A substrate-free layer, 1.89 nm thick, parallel to the (111) plane of Al3Sc (Pm-3m) (8-atomic-layer film with current flowing along [10-1] at 300 K) was studied in PBEsol on rescaled r2SCAN geometries (remark: not checked against measurements), where its conductance per unit width in the ballistic limit equals 9.17 G₀/nm, its ballistic conductance per unit cross-sectional area equals 0.378 ×10¹⁵ S/m², its (G_bal/A)/(G_bal/A)_bulk equals 0.656 and its σ/σ_bulk (same constant τ) equals 0.361. Within RPBE on rescaled r2SCAN geometries, a substrate-free layer, 1.91 nm thick, parallel to the (111) plane of Au (Fm-3m) (8-atomic-layer film with current flowing along [10-1] at 300 K) (remark: not checked against measurements) is found to have a width-normalized ballistic conductance at ΔEF = -0.2 eV of 21.3 G₀/nm, a width-normalized ballistic conductance at ΔEF = -0.1 eV of 21.5 G₀/nm, a width-normalized ballistic conductance at ΔEF = +0.1 eV of 22.2 G₀/nm and a width-normalized ballistic conductance at ΔEF = +0.2 eV of 22.5 G₀/nm. Within PBEsol on rescaled r2SCAN geometries, a substrate-free layer, 0.6 nm thick, parallel to the (001) plane of PtSi (Pnma) (8 atomic layers thick, terminated on each side by Si 0.66 Å above the next Pt plane before relaxation, current in the [010] direction at 300 K) (remark: not checked against measurements) is found to have a conductance per unit width in the ballistic limit of 6.90 G₀/nm, a ballistic conductance per unit cross-sectional area of 0.902 ×10¹⁵ S/m², a (G_bal/A)/(G_bal/A)_bulk of 2.08 and a σ/σ_bulk (same constant τ) of 1.81. A substrate-free layer, 1.75 nm thick, parallel to the (0001) plane of MoP (P-6m2) (11 atomic layers, Mo-terminated on both sides, ordered N adlayer of 5.5 atoms/nm² on the top surface, T = 300 K, transport along [11-20]) was studied in PBEsol on rescaled r2SCAN geometries (remark: not checked against measurements), where its conductance per unit width in the ballistic limit equals 10.6 G₀/nm, its ballistic conductance per unit cross-sectional area equals 0.472 ×10¹⁵ S/m², its (G_bal/A)/(G_bal/A)_bulk equals 0.752, its σ/σ_bulk (same constant τ) equals 0.406 and its ballistic conductance relative to the clean film along the same crystal direction equals 0.757. A substrate-free layer, 0.77 nm thick, parallel to the (100) plane of Ir (Fm-3m) (4 layers of atoms, upper face decorated with ordered chlorine adatoms (6.7 nm⁻²), J ∥ [011], T = 300 K) was studied in PBEsol + non-self-consistent spin-orbit coupling on rescaled r2SCAN geometries (remark: not checked against measurements), where its width-normalized ballistic conductance at ΔEF = -0.2 eV equals 12.9 G₀/nm, its width-normalized ballistic conductance at ΔEF = -0.1 eV equals 13.0 G₀/nm, its width-normalized ballistic conductance at ΔEF = +0.1 eV equals 12.5 G₀/nm and its width-normalized ballistic conductance at ΔEF = +0.2 eV equals 11.0 G₀/nm. A substrate-free layer, 1.7 nm thick, parallel to the (001) plane of TiSi2 (Fddd) (axes a, b, c in increasing length, film of 8 atomic layers with an ordered N adsorbate layer of 5.1 atoms per nm² on top, conduction along [1-10] at 300 K) was studied in PBEsol on rescaled r2SCAN geometries (remark: not checked against measurements; functionals differ widely on its moments), where its conductance per unit width in the ballistic limit equals 9.69 G₀/nm, its ballistic conductance per unit cross-sectional area equals 0.442 ×10¹⁵ S/m², its (G_bal/A)/(G_bal/A)_bulk equals 0.708, its σ/σ_bulk (same constant τ) equals 0.439 and its ballistic conductance relative to the clean film along the same crystal direction equals 0.947. A substrate-free layer, 0.65 nm thick, parallel to the (100) plane of TiSi (Pnma) (8 atomic layers thick, terminated on each side by Ti 0.86 Å above the next Si plane before relaxation, current in the [010] direction at 300 K) was studied in PBEsol on rescaled r2SCAN geometries (remark: not checked against measurements; very sensitive to the Fermi level), where its conductance per unit width in the ballistic limit equals 1.20 G₀/nm, its ballistic conductance per unit cross-sectional area equals 0.144 ×10¹⁵ S/m², its (G_bal/A)/(G_bal/A)_bulk equals 0.548 and its σ/σ_bulk (same constant τ) equals 0.336. A substrate-free layer, 1.1 nm thick, parallel to the (100) plane of CoSi (P2_13) (20-atomic-layer slab, Co/Si termination on both sides, each cleaved 1.32 Å above the next Co/Si layer, in-plane current along the more conductive <100> direction at 300 K) was studied in PBEsol on rescaled r2SCAN geometries (remark: not checked against measurements; functionals differ widely on its moments), where its width-normalized ballistic conductance at ΔEF = -0.2 eV equals 3.65 G₀/nm, its width-normalized ballistic conductance at ΔEF = -0.1 eV equals 4.53 G₀/nm, its width-normalized ballistic conductance at ΔEF = +0.1 eV equals 4.22 G₀/nm and its width-normalized ballistic conductance at ΔEF = +0.2 eV equals 5.69 G₀/nm. A substrate-free layer, 0.72 nm thick, parallel to the (100) plane of NiAl (Pm-3m) (5 atomic layers thick, Al-terminated top and bottom, current in the [010] direction at 300 K) was studied in r²SCAN (remark: not checked against measurements; a slightly lower magnetic state may exist), where its conductance per unit width in the ballistic limit equals 11.1 G₀/nm, its ballistic conductance per unit cross-sectional area equals 1.20 ×10¹⁵ S/m², its (G_bal/A)/(G_bal/A)_bulk equals 1.22 and its σ/σ_bulk (same constant τ) equals 1.10. A free-standing 2.9 nm thick (110) film of Mo (Im-3m) (13 atomic layers, with 7.1 H atoms/nm² adsorbed in an ordered layer on the top face, 300 K, current along [001]) was studied in RPBE on rescaled r2SCAN geometries (remark: not checked against measurements), where its width-normalized ballistic conductance at ΔEF = -0.2 eV equals 39.7 G₀/nm, its width-normalized ballistic conductance at ΔEF = -0.1 eV equals 41.0 G₀/nm, its width-normalized ballistic conductance at ΔEF = +0.1 eV equals 43.0 G₀/nm and its width-normalized ballistic conductance at ΔEF = +0.2 eV equals 46.3 G₀/nm. A substrate-free layer, 1.34 nm thick, parallel to the (010) plane of NiSi (Pnma) (8-atomic-layer film with current flowing along [100] at 300 K) was studied in RPBE on rescaled r2SCAN geometries (remark: not checked against measurements), where its width-normalized ballistic conductance at ΔEF = -0.2 eV equals 8.15 G₀/nm, its width-normalized ballistic conductance at ΔEF = -0.1 eV equals 8.74 G₀/nm, its width-normalized ballistic conductance at ΔEF = +0.1 eV equals 10.6 G₀/nm and its width-normalized ballistic conductance at ΔEF = +0.2 eV equals 10.4 G₀/nm. Within PBEsol on rescaled r2SCAN geometries, a substrate-free layer, 0.63 nm thick, parallel to the (110) plane of RuAl (Pm-3m) (3 layers of atoms, upper face decorated with ordered fluorine adatoms (7.9 nm⁻²), J ∥ [1-10], T = 300 K) (remark: not checked against measurements) is found to have a width-normalized ballistic conductance at ΔEF = -0.2 eV of 7.61 G₀/nm, a width-normalized ballistic conductance at ΔEF = -0.1 eV of 6.66 G₀/nm, a width-normalized ballistic conductance at ΔEF = +0.1 eV of 4.05 G₀/nm and a width-normalized ballistic conductance at ΔEF = +0.2 eV of 3.96 G₀/nm. Within RPBE on rescaled r2SCAN geometries, a free-standing 1.71 nm thick (110) film of NiSi2 (Fm-3m) (9 atomic layers, 300 K, current along [1-10]) (remark: not checked against measurements) is found to have a width-normalized ballistic conductance at ΔEF = -0.2 eV of 8.73 G₀/nm, a width-normalized ballistic conductance at ΔEF = -0.1 eV of 9.99 G₀/nm, a width-normalized ballistic conductance at ΔEF = +0.1 eV of 9.97 G₀/nm and a width-normalized ballistic conductance at ΔEF = +0.2 eV of 11.2 G₀/nm. A substrate-free layer, 1.41 nm thick, parallel to the (110) plane of CuAl2 (I4/mcm) (atomic layers: 13, termination: Al on both faces, as-cut spacing to next Al layer: 1.35 Å, temperature: 300 K, transport direction: [001]) was studied in r²SCAN (remark: not checked against measurements), where its width-normalized ballistic conductance at ΔEF = -0.2 eV equals 13.5 G₀/nm, its width-normalized ballistic conductance at ΔEF = -0.1 eV equals 13.5 G₀/nm, its width-normalized ballistic conductance at ΔEF = +0.1 eV equals 14.7 G₀/nm and its width-normalized ballistic conductance at ΔEF = +0.2 eV equals 13.8 G₀/nm. A free-standing 1.76 nm thick (111) film of Rh (Fm-3m) (8 atomic layers, with 8 O atoms/nm² adsorbed in an ordered layer on the top face, 300 K, current along [1-21]) was studied in RPBE on rescaled r2SCAN geometries (remark: not checked against measurements; functionals differ widely on its moments), where its width-normalized ballistic conductance at ΔEF = -0.2 eV equals 37.0 G₀/nm, its width-normalized ballistic conductance at ΔEF = -0.1 eV equals 35.6 G₀/nm, its width-normalized ballistic conductance at ΔEF = +0.1 eV equals 34.3 G₀/nm and its width-normalized ballistic conductance at ΔEF = +0.2 eV equals 33.4 G₀/nm. A substrate-free layer, 0.76 nm thick, parallel to the (110) plane of Cu (Fm-3m) (6-atomic-layer film with current flowing along [001] at 300 K) was studied in r²SCAN (remark: not checked against measurements), where its width-normalized ballistic conductance at ΔEF = -0.2 eV equals 9.73 G₀/nm, its width-normalized ballistic conductance at ΔEF = -0.1 eV equals 9.95 G₀/nm, its width-normalized ballistic conductance at ΔEF = +0.1 eV equals 10.4 G₀/nm and its width-normalized ballistic conductance at ΔEF = +0.2 eV equals 10.1 G₀/nm.